{"compound": "Sc5MgZn4", "space_group": "P4/mmm", "method": "r2SCAN", "nearest-neighbour Sc–Zn distance [Å]": 2.86, "nearest-neighbour Sc–Mg distance [Å]": 3.17}
{"compound": "Tl3Ce2NpSe6", "space_group": "C2/m", "method": "r2SCAN+rVV10", "nearest-neighbour Np–Se distance [Å]": 2.94, "nearest-neighbour Ce–Se distance [Å]": 2.98, "nearest-neighbour Tl–Se distance [Å]": 3.31}
{"compound": "As2C3Zr5", "space_group": "R-3m", "method": "r2SCAN", "nearest-neighbour Zr–C distance [Å]": 2.32, "nearest-neighbour Zr–As distance [Å]": 2.74}
{"compound": "Sc8IrPd2", "space_group": "C2/m", "method": "r2SCAN", "nearest-neighbour Sc–Pd distance [Å]": 2.62, "nearest-neighbour Sc–Ir distance [Å]": 2.72}
{"compound": "TlNiNpS3", "space_group": "P21/m", "method": "r2SCAN", "nearest-neighbour Ni–S distance [Å]": 2.26, "nearest-neighbour Np–S distance [Å]": 2.66, "nearest-neighbour Tl–S distance [Å]": 3.23}
{"compound": "FrHTe", "space_group": "Amm2", "method": "r2SCAN+rVV10", "minimum H–H interatomic distance [Å]": 0.75, "minimum Te–Te interatomic distance [Å]": 2.81, "nearest-neighbour Fr–H distance [Å]": 3.30}
{"compound": "Ag7Ca3Ga2", "space_group": "R-3m", "method": "r2SCAN", "nearest-neighbour Ag–Ga distance [Å]": 2.70, "minimum Ag–Ag interatomic distance [Å]": 2.83, "nearest-neighbour Ca–Ag distance [Å]": 3.29, "nearest-neighbour Ca–Ga distance [Å]": 3.29}
{"compound": "BiPSc4Se2", "space_group": "P2/m", "method": "r2SCAN", "nearest-neighbour Sc–P distance [Å]": 2.65, "nearest-neighbour Sc–Se distance [Å]": 2.71, "nearest-neighbour Sc–Bi distance [Å]": 2.87}
{"compound": "Bi2FePdZr2", "space_group": "I-42d", "method": "r2SCAN", "nearest-neighbour Fe–Bi distance [Å]": 2.70, "nearest-neighbour Zr–Fe distance [Å]": 2.70, "nearest-neighbour Pd–Bi distance [Å]": 2.79}
{"compound": "La6Mg2N", "space_group": "Fm-3m", "method": "r2SCAN", "nearest-neighbour La–N distance [Å]": 2.49, "nearest-neighbour La–Mg distance [Å]": 3.69}
{"compound": "HfPd5Zn", "space_group": "P4/mmm", "method": "r2SCAN", "nearest-neighbour Pd–Zn distance [Å]": 2.53, "nearest-neighbour Hf–Pd distance [Å]": 2.78, "minimum Pd–Pd interatomic distance [Å]": 2.78}
{"compound": "TlCuSbTe3", "space_group": "P21/m", "method": "r2SCAN+rVV10", "minimum Cu–Cu interatomic distance [Å]": 2.55, "nearest-neighbour Cu–Te distance [Å]": 2.60, "nearest-neighbour Sb–Te distance [Å]": 3.00, "nearest-neighbour Tl–Te distance [Å]": 3.38}
{"compound": "Na2Sc2NpS6", "space_group": "C2/m", "method": "r2SCAN", "nearest-neighbour Sc–S distance [Å]": 2.59, "nearest-neighbour Np–S distance [Å]": 2.68, "nearest-neighbour Na–S distance [Å]": 2.86}
{"compound": "NaO8V4", "space_group": "Cm", "method": "r2SCAN+U", "nearest-neighbour V–O distance [Å]": 1.82, "nearest-neighbour Na–O distance [Å]": 2.46}
{"compound": "GaInZn", "space_group": "C2/m", "method": "r2SCAN", "minimum Zn–Zn interatomic distance [Å]": 2.60, "nearest-neighbour Zn–Ga distance [Å]": 2.66, "nearest-neighbour Zn–In distance [Å]": 2.72}
{"compound": "Ba4CaMg", "space_group": "P4/mmm", "method": "r2SCAN", "nearest-neighbour Ba–Mg distance [Å]": 3.78, "nearest-neighbour Ba–Ca distance [Å]": 4.20}
{"compound": "YMgAl3", "space_group": "Cmcm", "method": "r2SCAN", "minimum Al–Al interatomic distance [Å]": 2.60, "nearest-neighbour Mg–Al distance [Å]": 2.86, "nearest-neighbour Y–Al distance [Å]": 3.12}
{"compound": "Ba4In3Rh2", "space_group": "C2/m", "method": "r2SCAN", "nearest-neighbour Rh–In distance [Å]": 2.75, "nearest-neighbour Ba–Rh distance [Å]": 3.03}
{"compound": "ordered Cs1.5Rb0.5WS4", "space_group": "P-3m1", "method": "r2SCAN+rVV10", "nearest-neighbour W–S distance [Å]": 2.16, "nearest-neighbour Rb–S distance [Å]": 3.13, "nearest-neighbour Cs–S distance [Å]": 3.46}
{"compound": "Cs4GeP4S12", "space_group": "C2/c", "method": "r2SCAN+rVV10", "nearest-neighbour P–S distance [Å]": 1.96, "nearest-neighbour Ge–S distance [Å]": 2.22, "nearest-neighbour Cs–S distance [Å]": 3.40}
{"compound": "La2CuTi3O10", "space_group": "I-4m2", "method": "r2SCAN+U", "nearest-neighbour Ti–O distance [Å]": 1.79, "nearest-neighbour Cu–O distance [Å]": 1.99, "nearest-neighbour La–O distance [Å]": 2.50}
{"compound": "IrO4Sr2", "space_group": "I4/mmm", "method": "r2SCAN", "nearest-neighbour Ir–O distance [Å]": 1.96, "nearest-neighbour Sr–O distance [Å]": 2.42}
{"compound": "lishizhenite (ZnFe2(SO4)4·14H2O)", "method": "r2SCAN+U+rVV10", "nearest-neighbour H–O distance [Å]": 0.97, "nearest-neighbour S–O distance [Å]": 1.46, "nearest-neighbour Fe–O distance [Å]": 1.96, "nearest-neighbour Zn–O distance [Å]": 2.06}
{"compound": "Br8Ca2NpRb", "space_group": "P2/m", "method": "r2SCAN+rVV10", "nearest-neighbour Ca–Br distance [Å]": 2.85, "nearest-neighbour Np–Br distance [Å]": 2.87, "nearest-neighbour Rb–Br distance [Å]": 3.23}
{"compound": "Co6Ni5Rh", "space_group": "Cmmm", "method": "r2SCAN", "minimum Ni–Ni interatomic distance [Å]": 2.40, "minimum Co–Co interatomic distance [Å]": 2.44, "nearest-neighbour Co–Ni distance [Å]": 2.46, "nearest-neighbour Ni–Rh distance [Å]": 2.50}
{"compound": "C16H8Ag2F6N2O4", "space_group": "C2/c", "method": "r2SCAN+rVV10", "nearest-neighbour C–H distance [Å]": 1.08, "nearest-neighbour C–O distance [Å]": 1.24, "nearest-neighbour C–F distance [Å]": 1.33, "nearest-neighbour C–N distance [Å]": 1.34, "nearest-neighbour Ag–N distance [Å]": 2.22}
{"compound": "brownmillerite GaMnO5Sr2", "method": "r2SCAN+U", "nearest-neighbour Ga–O distance [Å]": 1.84, "nearest-neighbour Mn–O distance [Å]": 1.92, "nearest-neighbour Sr–O distance [Å]": 2.45}
{"compound": "Br2LaS2", "space_group": "C2/m", "method": "r2SCAN+rVV10", "minimum S–S interatomic distance [Å]": 1.99, "nearest-neighbour La–Br distance [Å]": 2.92}
{"compound": "Ba2Ni", "space_group": "C2/m", "method": "r2SCAN+rVV10", "minimum Ni–Ni interatomic distance [Å]": 2.29, "nearest-neighbour Ba–Ni distance [Å]": 3.01}
{"compound": "Li2ZnI4", "space_group": "Pnma", "method": "r2SCAN+rVV10", "nearest-neighbour Zn–I distance [Å]": 2.58, "nearest-neighbour Li–I distance [Å]": 2.92}
{"compound": "Al2AmCl8", "space_group": "P2/c", "method": "r2SCAN+rVV10", "nearest-neighbour Al–Cl distance [Å]": 2.15, "nearest-neighbour Am–Cl distance [Å]": 2.97}
{"compound": "MnSe3Ti", "space_group": "C2/m", "method": "r2SCAN", "nearest-neighbour Ti–Se distance [Å]": 2.56, "nearest-neighbour Mn–Se distance [Å]": 2.61}